orthorhombic YMnFe (Imma) by DFT (r2SCAN) => electrons per atom (filled shells, Y 4d) 2.4, band centre from the Fermi level (filled shells, Y 4d) -1.70 eV, electrons per atom (filled shells, Mn 3d) 5.5, band centre from the Fermi level (filled shells, Mn 3d) -3.02 eV, electrons per atom (filled shells, Fe 3d) 6.7, band centre from the Fermi level (filled shells, Fe 3d) -2.45 eV
orthorhombic HfTi2Ge (Cmcm) by DFT (r2SCAN) => electrons per atom (filled shells, Hf 5d) 3.1, band centre from the Fermi level (filled shells, Hf 5d) -1.95 eV, electrons per atom (filled shells, Ti 3d) 2.9, band centre from the Fermi level (filled shells, Ti 3d) -1.22 eV, electrons per atom (filled shells, Ge 4s) 1.3, band centre from the Fermi level (filled shells, Ge 4s) -9.12 eV
ZnGaVO4 (C2/m) by r²SCAN+U => electrons per atom (filled shells, Zn 3d) 9.9, band centre from the valence band top (filled shells, Zn 3d) -5.73 eV, electrons per atom (filled shells, Ga 4s) 0.5, band centre from the valence band top (filled shells, Ga 4s) -7.12 eV, electrons per atom (filled shells, Ga 4p) 0.7, band centre from the valence band top (filled shells, Ga 4p) -5.38 eV
Li2EuSiO4 (I-42m) by DFT (r2SCAN) => electrons per atom (filled shells, Eu 5d) 0.9, band centre from the valence band top (filled shells, Eu 5d) -6.83 eV, electrons per atom (filled shells, Eu 4f) 7.0, band centre from the valence band top (filled shells, Eu 4f) -0.07 eV, electrons per atom (filled shells, Si 3p) 0.9, band centre from the valence band top (filled shells, Si 3p) -8.10 eV
cubic BaSrBiMgO6 (F-43m) by DFT (r2SCAN) => electrons per atom (filled shells, Ba 5p) 5.9, band centre from the Fermi level (filled shells, Ba 5p) -10.14 eV, electrons per atom (filled shells, Bi 6s) 0.9, band centre from the Fermi level (filled shells, Bi 6s) -8.36 eV, electrons per atom (filled shells, Bi 6p) 1.1, band centre from the Fermi level (filled shells, Bi 6p) -3.81 eV
monoclinic C7H6N4S3 (P21) by r²SCAN+rVV10 => electrons per atom (filled shells, S 3p) 3.7, band centre from the valence band top (filled shells, S 3p) -4.73 eV
CuSnAs (P3m1) by DFT (r2SCAN) => electrons per atom (filled shells, Cu 3d) 9.7, band centre from the Fermi level (filled shells, Cu 3d) -3.55 eV, electrons per atom (filled shells, Sn 5s) 1.8, band centre from the Fermi level (filled shells, Sn 5s) -6.38 eV, electrons per atom (filled shells, Sn 5p) 2.1, band centre from the Fermi level (filled shells, Sn 5p) -3.45 eV
tetragonal UFe2Ni (P4/mmm) by DFT (r2SCAN) => electrons per atom (filled shells, Ni 3d) 8.7, band centre from the Fermi level (filled shells, Ni 3d) -2.45 eV
monoclinic La2IrCu (P21/m) by DFT (r2SCAN) => electrons per atom (filled shells, Cu 3d) 9.7, band centre from the Fermi level (filled shells, Cu 3d) -3.22 eV
Ga2Si2O7 (P21/c) by DFT (r2SCAN) => electrons per atom (filled shells, O 2p) 5.1, band centre from the valence band top (filled shells, O 2p) -2.59 eV
Ce2SbON (I-4m2) by DFT (r2SCAN) => electrons per atom (filled shells, Ce 5d) 1.7, band centre from the valence band top (filled shells, Ce 5d) -3.74 eV, electrons per atom (filled shells, Ce 4f) 1.0, band centre from the valence band top (filled shells, Ce 4f) -1.68 eV, electrons per atom (filled shells, Sb 5s) 1.6, band centre from the valence band top (filled shells, Sb 5s) -8.71 eV
orthorhombic Sc2Pd6Pt (Fmmm) by DFT (r2SCAN) => electrons per atom (filled shells, Sc 3d) 1.7, band centre from the Fermi level (filled shells, Sc 3d) -2.75 eV, electrons per atom (filled shells, Pd 4d) 9.3, band centre from the Fermi level (filled shells, Pd 4d) -2.73 eV, electrons per atom (filled shells, Pt 5d) 9.0, band centre from the Fermi level (filled shells, Pt 5d) -3.36 eV